1. GeSb2Se2Te2 [R-3m], (10-11) surface, 10.6 Å film: r2SCAN meta-GGA avg. NN distance r_NN 2.711 Å, z_max − z_min of the slab's atomic positions 11.40 Å, shortest interatomic distance d_min 2.498 Å
2. tetragonal caesium superoxide [I4/mmm], (001) facet, 7.1 Å slab: r2SCAN meta-GGA avg. NN distance r_NN 1.853 Å, z_max − z_min of the slab's atomic positions 4.764 Å, shortest interatomic distance d_min 1.345 Å
3. AuNi₃Sn₃ [Cm], (010) facet, 10.0 Å slab: r2SCAN meta-GGA avg. NN distance r_NN 2.545 Å, z_max − z_min of the slab's atomic positions 8.316 Å, shortest interatomic distance d_min 2.499 Å
4. Zr3Zn4In2 [C2/m], (001) surface, 14.7 Å film: r2SCAN meta-GGA avg. NN distance r_NN 2.668 Å, z_max − z_min of the slab's atomic positions 12.70 Å, shortest interatomic distance d_min 2.455 Å
5. In2SSe2 [C2/m], sheet, 2 layers: r2SCAN+D3(BJ) avg. NN distance r_NN 2.575 Å, thickness between the outermost atoms 17.74 Å, avg. interlayer spacing 10.11 Å
6. cadmium(II) selenide [P4₂/mnm], (110) facet, 7.9 Å slab: HSE06 hybrid DFT avg. NN distance r_NN 2.595 Å, z_max − z_min of the slab's atomic positions 5.613 Å, shortest interatomic distance d_min 2.576 Å
7. EuAu₂Ge₂ [I4/mmm], (100) facet, 8.8 Å slab: GGA-PBEsol avg. NN distance r_NN 2.679 Å, z_max − z_min of the slab's atomic positions 7.083 Å, shortest interatomic distance d_min 2.499 Å
8. NiIn₂ [Fddd], (010) facet, 4.7 Å slab: r2SCAN meta-GGA avg. NN distance r_NN 2.521 Å, z_max − z_min of the slab's atomic positions 3.770 Å, shortest interatomic distance d_min 2.358 Å